Simulation summary

MnNiCu2 [I-4m2, tetragonal], (100) slab, 7.2 Å slab by HSE06 -> magnetic moment 1.3 μB/atom
Ti2Ru3Ga [P-3m1, trigonal], In replacing Ga, 1 in every 6 substituted by r2SCAN -> lattice constant a 4.323 Å, lattice constant c 10.55 Å, mean distance from the doped site to its 14 nearest neighbours 2.853 Å, change in volume per atom 1.193 %
FeAsO4 [Pmn21, orthorhombic], Pb replacing Fe, 1 in every 4 substituted by ωB97X (remark: not the ground state) -> computed widest gap near the Fermi level 4.667 eV, computed gap between filled and empty levels 4.667 eV, net spin moment of the cell 14 μB, largest spin moment on one atom 4.239 μB
Cu2GeS2Se [Imm2, orthorhombic], (010) slab, 5.6 Å slab by SevenNet-0 (machine-learned potential) -> surface energy 0.2 J/m2
beta-SeO2, Sn replacing Se (site 1 of 2), 1 in every 16 substituted by PET-OMat-S+D3(BJ) (machine-learned potential) -> substitution energy -2.1 eV
Nb4W2C5 [C2, monoclinic], N replacing C (site 4 of 5), 1 in every 15 substituted by r2SCAN -> density of states within about 0.4 eV of the Fermi level 0.398 states/eV per atom
YZr5In6 [Immm, orthorhombic] by HSE06 -> computed band gap 0.0 eV
Nb4Mn6SiGe [P-3m1, trigonal] by PBEsol+DMFT -> largest lasting moment of a d shell in the paramagnet 1.206 μB, largest instantaneous moment of a d shell 2.311 μB, mass enhancement of the quasiparticles 2.441